Computed values

| Compound | Case | Functional | Remark | Result |
|---|---|---|---|---|
| H2O adsorbed on Si-terminated Mo3Si(110) | - | r2SCAN+rVV10//rev-vdW-DF2 | the same calculation in rev-vdW-DF2 missed its lab check on binding energies | harmonic free energy of adsorption at 10 Pa (200 °C) 0.43 eV; harmonic free energy of adsorption at 10 Pa (300 °C) 0.65 eV; harmonic free energy of adsorption at 10 Pa (400 °C) 0.87 eV |
| amorphous Si₃N₄ with surface densities of 4.3 NH₂ and 4.3 NH per nm² | reaction Hf(NEtMe)4 → HfC12H32N4* (in which the surface's N-Si bond parts; Hf(NEtMe)4 = tetrakis(ethylmethylamido)hafnium), 2.33 nm² slab cell, gas phase at 10 Pa | transition-state theory on rev-vdW-DF2//r2SCAN+rVV10 | this method missed its lab check on sticking probabilities; its edge-sharing tetrahedra may be unusually reactive; one patch of a glass that a learned potential made; other bonds change too; the slab has a lower form; with estimated vibrations | log10 of the net rate per site in s⁻¹, ignoring competing reactions (150 °C) -10.2; log10 of the net rate per site in s⁻¹, ignoring competing reactions (250 °C) -9.2; log10 of the net rate per site in s⁻¹, ignoring competing reactions (350 °C) -8.5; log10 of the net rate per site in s⁻¹, ignoring competing reactions (450 °C) -8.0 |